DFT results

CoNi3Cu2 (P3m1); GGA-PBEsol; polycrystalline transverse sound velocity: 3.126 km s⁻¹; Debye temperature from elastic constants: 473.0 K
LaSeO3H (P2_1/m), lattice parameters set to LaSeO3F values; HSE; computed lowest direct bandgap: 4.269 eV
Ag2Ba2SeTeBr2 (P4mm); PET-MAD-S 1.6+D3(BJ) (machine-learned potential) (remark: without LO-TO splitting); maximum zone-center phonon frequency (no LO-TO splitting): 159 cm⁻¹
titanium zinc cobalt nitride (Ti4ZnCoN2) (Amm2), (010) in-plane biaxial strain of +1.2%; r²SCAN; electronic DOS in a window of about ±0.2 eV centered on the Fermi energy: 0.582 states/eV per atom; energy relative to the unstrained structure: 4.496 meV/atom; average in-plane normal stress (+ tensile, − compressive): 4.886 GPa
MgCd2S2Te (Imm2); r²SCAN (remark: without LO-TO splitting); maximum zone-center phonon frequency (no LO-TO splitting): 319 cm⁻¹
Mg2OsRuO8 (P2); GGA-PBEsol (remark: doubtful); modulus of rigidity (Hill average): 66.63 GPa; Hill Young's modulus E_H: 172.6 GPa; maximum zone-centre vibrational frequency of the computational cell: 823.0 cm⁻¹; formation energy referenced to the P2/c phases of MgRuO4 and MgOsO4: -18.91 meV/atom; Poisson's ratio (Voigt–Reuss–Hill average): 0.295; polycrystalline P-wave velocity: 6.174 km s⁻¹
SrCd2F6 (P-31m); vdW-DF-cx (remark: without LO-TO splitting); maximum zone-center phonon frequency (no LO-TO splitting): 424 cm⁻¹
ScAl2CNO (R-3m); mBEEF; orientationally averaged effective hole mass (harmonic average): 0.438 m0
BeZnS2 (Pmn21); SG4; total (electronic + ionic) dielectric constant: 8.3
Be3PbS3Se (P3m1); r2SCAN+SOC (remark: doubtful: the gap is so narrow that the bands may be inverted); m_e*: 0.93 m0
potassium lead antimonide (K2PbSb2) (Ibam); HSE; computed band gap: 0.58 eV
Al3Ga2P2Sb3 (R3m); DD-RSH-CAM; computed band gap: 0.90 eV
molybdenum ruthenium germanide (MoRu3Ge2) (P4/mmm); PET-OMAD-S (machine-learned potential); ΔE_f: -0.19 eV atom⁻¹
Co5Al (Amm2); HSE (remark: doubtful: it relaxed to a cell whose proportions differ from the given one's by over 8%); net spin moment: 1.60 μB/atom
HfZrTa2Si2 (Fmm2); r²SCAN; electron-phonon coupling constant λ: 0.364; mean free path of electrons at 300 K: 5.769 nm
calcium indium titanium oxide (CaIn2TiO6) (R3), P = 3 GPa; DD-r2SCANH; computed band gap: 5.31 eV
hcp Zn; GGA-PBEsol; out-of-plane (c-axis) ρλ product: 7.058 10⁻¹⁶ Ω m²
Sc-Zr-In-Ga compound ScZrInGa (P4mm); GGA-PBEsol; electronic DOS in a window of about ±0.2 eV centered on the Fermi energy: 0.936 states/eV per atom; modulus of rigidity (Hill average): 48.63 GPa; Hill Young's modulus E_H: 124.2 GPa; C11: 144.4 GPa; C12: 56.47 GPa; C13: 73.24 GPa
InB4AsSb4 (R3m); r²SCAN; ΔE_f: 0.29 eV atom⁻¹
iridium cobalt silicide (IrCo3Si4) (R3); GGA-PBEsol; bulk modulus K: 248 GPa
Cs2NaZnF6 (Fm-3m), at 4 GPa; LDA (remark: doubtful: the average over energy may be far from the value at the Fermi level itself, and can even change the other way); electronic DOS in a window of about ±0.2 eV centered on the Fermi energy: 0.980 states/eV per atom
Cd3HgZn2Te3Se3 (Cm); r2SCAN+SOC; formation energy referenced to the Cm phases of Cd3HgZn2Te6 and Cd3HgZn2Se6: 12.54 meV/atom
V3Se (Pm-3n), on the lattice of Nb3Se; GGA-PBEsol (remark: without LO-TO splitting); maximum zone-center phonon frequency (no LO-TO splitting): 173 cm⁻¹
Y4VP2Se (P2/m); r²SCAN (remark: without LO-TO splitting); maximum zone-center phonon frequency (no LO-TO splitting): 307 cm⁻¹